First-principles data

* near-interface V_Ge for HfO2/SiO2 on Si0.5Ge0.5(001) with the in-plane lattice constant of Si, 1.7 Å into the Si0.5Ge0.5 from interface 1, the upper (001) face of Si0.5Ge0.5 against SiO2, at a site bonded to 4 Si: r2SCAN (remark: one site in one model; one charge is only metastable; a nearby site is lower; a lower state of another sort isn't counted; includes a wider rearrangement of the stack; not converged with the cell's size; the same calculation in HSE06 missed its lab check) transition level above valence band of Si0.5Ge0.5 (-1/-2) 0.47 eV
* interstitial hydrogen near the interface between amorphous HfO2 and monolayer WS2, 6.0 Å into the amorphous HfO2 from interface 1, bonded to 1 O at charge +1, bonded to 2 Hf at charge -1: HSE06+D3(BJ) (remark: one site in one model; its depth differs with its charge) net spin moment (charge state +1) 0.00 μB, length of the H atom's shortest bond, to O (charge state +1) 0.980 Å, intrinsic atomic orbital (IAO) charge of the H atom (charge state +1) 0.38 e
* amorphous In-Ga-Zn oxide (In:Ga:Zn = 1:3:6), H atom (neighbours Ga at 1.68 Å (which has 3 O), Ga at 1.69 Å (3 O); nearest O at 2.66 and 2.79 Å) at an O vacancy holding one H (charge +1; as H on metal; the missing O was bonded to 2 Ga and 1 Zn; nearest metals Ga at 1.8 Å, Ga at 1.8 Å, Zn at 2.6 Å, Zn at 3.2 Å and Ga at 3.4 Å): HSE06 on r²SCAN geometries (remark: such values missed their lab check, which had only other elements; a learned potential made the glass) quadrupole coupling C_Q of ²H 0.080 MHz, field-gradient asymmetry η 0.33
* a single Ir adatom at a B step (with a triangular microfacet) of fcc Co(111): transition-state theory on r²SCAN+rVV10 with RPBE's prefactor (remark: this method missed its lab check on barriers; the adatom is metastable, as it's lower once it enters or rearranges the surface; only a scale, as the barrier is under 3 kT) rate per path of hopping on the terrace (25 °C) 2.8e+11 s⁻¹, rate per path of hopping on the terrace (100 °C) 4.1e+11 s⁻¹, rate per path of hopping on the terrace (250 °C) 6.3e+11 s⁻¹, rate per path of hopping on the terrace (400 °C) 8e+11 s⁻¹
* freestanding HfO2 membrane with (101) faces and 8 cation layers, derived from the polar oIII polymorph (Pca2_1), polar axis c, with 1 × (O replaced by 2 F) on each face per 36 Å² cell: HSE06 on r²SCAN+rVV10 geometries (remark: not checked against measurements; the bare film is only metastable; it may have no barrier to the lower form; only metastable) change in ionisation energy from the bare film (from the bulk band edge, mean of both faces) 1.94 eV
* gas-phase abstraction Si(CH3)3(N(CH3)2) + Br → Si(CH3)3(N(CH2)(CH3)) + HBr: CCSD(T)//ωB97X-D3(BJ) reaction enthalpy at 298 K 14.5 kJ/mol
* monoclinic gallium(III) oxide, Pd substituting for Ga, octahedral Ga site, charge +1, no free-carrier scattering, 1e20 defects/cm³: HSE06 (partly with r²SCAN force constants) + T-matrix and Boltzmann transport (remark: the same calculation in r2SCAN missed its lab check on dopants that give free carriers; the defect's scattering is probably a little low; the longest shear waves are probably too slow) mean phonon-defect scattering rate from the force-constant change alone (1 THz) 0.11 ns⁻¹
* bare Al(111), ordered monolayer of the phosphonic acid C18H39O3P (R-PO(OH)2 → RPO3H* + ½ H2, R = octadecyl), 4.84 molecules per nm², 1 per cell: optB88-vdW on rev-vdW-DF2 geometries (remark: this kind of calculation missed its lab check; such changes were mostly too negative; noisy by about 0.05 eV; a thicker slab binds a little more weakly) change in work function on coating -2.05 eV
* gas-phase dissociative ionization e⁻ + LaCl2(OSiMe3) → LaCl2⁺ + OSiMe3 + 2 e⁻: PBE0-D3(BJ)//ωB97X-D3(BJ) (remark: not checked against measurements) thermochemical threshold energy at 0 K 11.50 eV
* hexagonal vanadium disilicide [No. 180], S bound to the Si vacancy, S next to 5 V and 7 Si, including the vacancy's formation, S taken from S2 gas, removed Si referred to the pure element: PBEsol on rescaled r²SCAN geometries (remark: not checked against measurements) solution energy (without zero-point energy) -0.13 eV, solution energy (with zero-point energy from r2SCAN) -0.10 eV
* hexagonal zirconium diboride [No. 191], Ir diffusion via vacancies, on Zr's site, paired with a vacancy of Zr, rich limits set by the pure elements or spontaneous vacancies, ignoring other compounds: r2SCAN (remark: this method missed its lab check; may not be converged with the cell's size; diffusion in real samples may be far faster) activation energy of diffusion with equilibrium vacancies (Zr-rich) 9.30 eV, activation energy of diffusion with equilibrium vacancies (B-rich) 6.11 eV
* hexagonal ruthenium metal [No. 194], Mn_Ru + H_i defect complex, 96-site supercell: r2SCAN Mn-H distance (in the most stable configuration found) 1.91 Å
* transition state for gas-phase ligand exchange between NbH2F3 and AlH3 to give NbH3F2 and AlH2F, singlet path: ωB97X-D3(BJ) magnitude of the imaginary frequency 229 cm-1, Nb-Al distance (additional bond between the two reactants) 2.81 Å, Nb-Al Mayer bond order (additional bond between the two reactants) 0.39, H-Al distance (additional bond between the two reactants) 1.88 Å, H-Al Mayer bond order (additional bond between the two reactants) 0.27, total Hirshfeld charge on the first reactant's atoms 0.01 e
* H2* dissociation to 2 H* on Al3Ti(110) (Al-terminated, 17.1 Al/nm² precoverage), 1.4 nm² cell: rev-vdW-DF2 (remark: not checked against measurements) reaction energy (each species adsorbed separately) 0.15 eV
* polar o-phase (Pca21) Hf0.5Zr0.5O2 (111) layer between two grounded Pt (111) contacts, 6 cation planes thick, ordered alloy, fcc Pt strained to fit the film, abrupt single-domain model, polarization counted from cubic fluorite, with 1/2 O removed and 1/2 N added for each outermost cation at its top interface: r²SCAN+rVV10 (remark: not checked against measurements; an electrode reconstructed) difference between the polarities in the two interfaces' mean electron barrier (polarized up minus down) 0.09 eV, voltage on the top electrode that makes both polarities equally stable (to first order) -0.12 V
* 4H-SiC(11-20) with adsorbed H covering the rest of the surface, band of the Si-H stretch of SiH bonded to three C (the higher in wavenumber of 2 such; 2 modes per cell) beside the reacting site before the step SiH4(g) → SiH3* + H* (at two bonded surface atoms (bare Si and bare C)), 1.1 nm² cell: rev-vdW-DF2 mean length of the stretching bonds 1.497 Å
* clean (-111)-oriented monoclinic ZrO2 surface, Cl atom (in Cl3Si; bonded to Si, and to Zr of the surface; Cl-Si 2.13 Å, Cl-surface Zr 3.11 Å) of the adsorbed product of the step SiCl3* → SiCl2* + Cl* (earlier: Si2Cl6 dissociates at its bond to SiCl3; SiCl3 = trichlorosilyl), coverage 0.75 per nm²: PBEsol ΔSCF on r²SCAN+rVV10 geometries (remark: its lab check passed, but had no case like this; the product may have lower forms) core-level Cl 2p3/2 binding energy (from the vacuum level of the adsorbate-free surface, calibrated to one measured line) 203.79 eV
* Ir(111) with one fcc-bound O atom per four top-layer Ir atoms (2×2 periodicity), surface O atom (bonded to 2 Ir, and to C of the adsorbate; 0.4 Å above the adsorbate-free surface's top heavy atom) beside intact adsorbed CpH, coverage 0.98 per nm²: RPBE ΔSCF on r²SCAN+rVV10 geometries (remark: its lab check passed, but had no case like this; a bond of the surface opens) core-level O 1s binding energy (from the Fermi level, calibrated to one measured line) 530.51 eV
* h-boron nitride, Be substituting for B neighboring Al substituting for B, at the measured lattice, charge +1, spin 1, about C1 symmetry, nucleus: N with 1 B at 1.42 Å, 1 Be at 1.58 Å and 1 Al at 1.79 Å, with the most spin: r²SCAN on HSE06 geometries quadrupole coupling eQVzz/h of ¹⁴N 4.64 MHz, net spin on the atom (in its Voronoi cell) 0.658 electrons
* α-cristobalite SiO2(101) with a single-silanol density of 4.9 nm⁻², reaction O-H* + SiF4 → O-SiF3* + HF (first ligand exchange), 1.63 nm² cell: rev-vdW-DF2//r²SCAN+rVV10 (remark: r2SCAN+rVV10 missed its lab check on barriers) activation barrier (from the adsorbed state) 0.77 eV, transition-state energy (relative to the separated reactants) 0.52 eV, reverse barrier (from the adsorbed products) 0.71 eV, overall barrier (largest rise from any state to a later one, desorption included) 0.77 eV
* reactant complex of the gas-phase abstraction Ru(cod)(CO)3 + H → Ru(cyclo[CH2CH2CHCHCH2CHCHCH])(CO)3 + H2, doublet; cod: 1,5-cyclooctadiene: ωB97M-V//ωB97X-D3(BJ) (remark: not checked against measurements) enthalpy at 298 K relative to the separated reactants -107.0 kJ/mol
* trigonal ditantalum nitride [No. 162], Na diffusion via vacancies, on Ta's site, paired with a vacancy of Ta: r2SCAN (remark: not checked against measurements) solute-vacancy binding energy (positive if they attract) 0.32 eV
* amorphous In-Ga-Zn-O (In:Ga:Zn = 5:1:6), O atom (bonded to 1 In and 3 Zn; 3.33 Å from the defect) at an O vacancy with one H 2.7 Å away (charge -1; as H on metal; the missing O was bonded to 1 In and 3 Zn; the metals nearest to the vacant site are Zn at 1.6 Å, Zn at 1.8 Å, In at 2.0 Å, Zn at 2.2 Å and Zn at 3.1 Å): r2SCAN (remark: not checked against measurements; a learned potential made the glass; it may ionize in a larger cell; metals trap two of the electrons, and in HSE06 such forms are almost never as stable as charge +1; without the cell's charged background, about 0.2 eV higher per unit of positive charge; with the core hole its sign may differ) initial-state O 1s binding-energy shift (relative to its element's mean in the defect-free film) 0.10 eV, initial-state O 1s binding-energy shift (relative to the same atom without the defect) 0.06 eV
* polar orthorhombic (Pca21) ZrO2 with Mg on 3.12% of the cation sites, compensating vacancies on 1.56% of the O sites and uncompensated vacancies on 3.12% of the O sites, stress-free, one quasi-random Zr31MgO61 cell, single domain, axis 1 the long one and 3 along the polarization as counted from fluorite: r2SCAN (remark: not checked against measurements) piezoelectric constant d31 -1.0 pm/V, piezoelectric constant d32 -2.4 pm/V, piezoelectric constant d15 0.1 pm/V, piezoelectric constant d24 14.6 pm/V
* amorphous Y2O3, one N2 molecule: rev-vdW-DF2 on r²SCAN+rVV10 geometries (remark: not checked against measurements; a learned potential made the glass; in some cells the gas is partly an ion, which semilocal DFT favours, or a lower path may be missing, or one of the path's saddles is unconfirmed, so the barrier may be too low) barrier to permeation (highest point of the easiest path through the glass, relative to the free gas, median over 5 cells) 3.30 eV
* HfSiO4 [I41/amd], Sn on Hf's site, net spin 0 μB at charge 0 and 1 μB at charge -1: r2SCAN (remark: one charge is never the lowest (negative U); such energies were too low in their lab check) vertical emission energy if radiative (electron capture at charge 0) 0.26 eV, vertical photoionization energy (electron release from charge -1) 2.89 eV, vertical emission energy if radiative (hole capture at charge -1) 3.10 eV, vertical photoionization energy (hole release from charge 0) 5.74 eV
* amorphous GaZnO_x (Ga/Zn = 2/1), O atom (bonded to 1 Ga and 3 Zn; 3.10 Å from the defect) at an O vacancy holding two H (charge +2; as one H on metal and a hydroxyl; the missing O was bonded to 2 Ga and 1 Zn; nearest metals Ga at 1.8 Å, Ga at 1.9 Å, Zn at 3.2 Å, Ga at 3.4 Å and Ga at 3.5 Å): r2SCAN (remark: not checked against measurements; a learned potential made the glass; without the cell's charged background, about 0.2 eV higher per unit of positive charge; with the core hole its sign may differ) initial-state O 1s binding-energy shift (relative to its element's mean in the defect-free film) 0.45 eV, initial-state O 1s binding-energy shift (relative to the same atom without the defect) 0.04 eV
* amorphous Si3N4 with 4.3 F and 4.3 NH per nm², etch step (*N)2(*NH)SiF + HF(g) + H2O(g) → (*N)(*NH)SiF2 + *NH + H2O(g) (HF breaking the Si-N back bond (to *N), with H2O as the proton's relay), at the Si that starts bonded to F at 1.59, N at 1.69, N at 1.80 and N at 1.84 Å, whose 1.80 Å bond breaks, 1.16 nm² cell: r²SCAN+rVV10 (remark: one patch of a glass that a learned potential made; one site of one small amorphous model; the surface is metastable, as it has a lower form) lower bound on the transition state's imaginary frequency 241 cm-1
* polar orthorhombic Hf0.5Zr0.5O2 with Ce substituting for 12.5% of the cations, (001) film at +2% biaxial strain, one quasi-random Hf14Zr14Ce4O64 cell, uniform polarization reversal with oxygen crossing the cation planes, through Pbcm: r²SCAN+rVV10 (remark: not checked against measurements) switching barrier 151.4 meV per formula unit, energy of the reversed state relative to the start, with the dopants left in place 0.0 meV per formula unit, spontaneous polarization (half the charge switched along c) 73.5 μC/cm²
* Zn2SnO4 (P4122) with 25% Si substitution for Sn (3.1×10²¹ cm⁻³), periodic array of neutral dopants, at the undoped r2SCAN lattice, no spin-orbit coupling: LAK on r²SCAN geometries (remark: not checked against measurements) shift of the valence band edge on doping (aligned at the host's cores) 0.083 eV, spectral weight kept by the valence band edge 93 %, share of the valence band edge on Si 0.1 %, shift of the conduction band edge on doping (aligned at the host's cores) 0.065 eV, spectral weight kept by the conduction band edge 99 %, share of the conduction band edge on Si 2.9 %
* the reaction WOCl4(g) + 3 SiH(CH3)3(g) → W(s) + 5/2 SiCl(CH3)3(g) + 1/2 SiCl3CH3(g) + CO(g) + 3 H2(g): r²SCAN+rVV10//rev-vdW-DF2 (remark: this method missed its lab check, putting depositions too far uphill) electronic reaction energy -0.02 eV, reaction free energy with each gas at 1 bar (200 °C) -2.07 eV, reaction free energy with each gas at 1 bar (300 °C) -2.42 eV, reaction free energy with each gas at 1 bar (400 °C) -2.78 eV
* nitrided SiO2 on the 4H-SiC{0001} faces, O atom (bonded to 2 Si at 1.59 to 1.60 Å with an angle of 138°; 4.8 Å from the defect's centre; 5.1 Å into the amorphous SiO2 from the interface at the Si face (0001) of 4H-SiC) at an O vacancy (charge 0; 2.3 Å into the amorphous SiO2 from the interface at the C face (000-1) of 4H-SiC) in a stack: HSE06 (remark: one small model of the interface) intrinsic-atomic-orbital (IAO) charge of O (ground state) -0.93 e